Computed values

Y4InC2Bi in P-6m2, no. 187; r²SCAN; band centre from the Fermi level (filled shells, C 2p) -1.75 eV; electrons per atom (filled shells, Bi 6s) 1.7; band centre from the Fermi level (filled shells, Bi 6s) -11.00 eV; electrons per atom (filled shells, Bi 6p) 3.5; band centre from the Fermi level (filled shells, Bi 6p) -2.61 eV
Y3CBi in Cmcm, no. 63; r²SCAN; electrons per atom (filled shells, Y 4d) 2.0; electrons per atom (filled shells, C 2p) 3.4; band centre from the Fermi level (filled shells, C 2p) -2.05 eV; electrons per atom (filled shells, Bi 6s) 1.6; band centre from the Fermi level (filled shells, Bi 6s) -11.27 eV; electrons per atom (filled shells, Bi 6p) 3.8
Hf7ZrO16 in P-1; r²SCAN; bulk modulus 204 GPa
ordered Sc2Sn0.5Ge0.5N in P-6m2, no. 187; r²SCAN; elastic constant (C11) 235 GPa; elastic constant (C12) 67.1 GPa; elastic constant (C13) 66.1 GPa; elastic constant (C33) 246 GPa; elastic constant (C44) 82.6 GPa
LiTl3F6 in Fm-3m; r²SCAN; mean Bader charge (Li) 0.93 e; mean Bader charge (Tl) 1.22 e; mean Bader charge (F) -0.77 e
Mo3Ru in Pm-3n, no. 223; r²SCAN; reflectance (450 nm) 65 %; reflectance (550 nm) 67 %; reflectance (633 nm) 69 %; reflectance (650 nm) 69 %
Na3MnIn3Cl8 in R-3m; r2SCAN+U+rVV10; distance to the next valence band of its spin 0.00 eV
Zr3AgC in Cmcm, no. 63; r²SCAN; mean Bader basin volume (Zr) 16.3 Å³; mean Bader basin volume (Ag) 27.5 Å³; mean Bader basin volume (C) 15.3 Å³
Co2Ti3P6TeO24 in R3, no. 146; r2SCAN+U; volume 12.4 Å³/atom
La4IrAsTe2 in P2/m, no. 10; r2SCAN+rVV10; log moment slope with log volume 6.09; hydrostatic bulk modulus 60.9 GPa
CaNi2Cu3 in P6/mmm; r²SCAN; field gradient Vzz (Ca) 3.05 ×10²¹ V/m²; field gradient's asymmetry (Ca) 0.00; quadrupole coupling size (Ca) 3.01 MHz; highest NQR line (Ca) 0.645 MHz; field gradient Vzz (Ni) -0.99 ×10²¹ V/m²; field gradient's asymmetry (Ni) 0.00
Nb2CuSi2 in C2/m; r²SCAN; elastic constant (C11) 303 GPa; elastic constant (C12) 149 GPa; elastic constant (C13) 116 GPa; elastic constant (C22) 300 GPa; elastic constant (C23) 153 GPa; elastic constant (C33) 336 GPa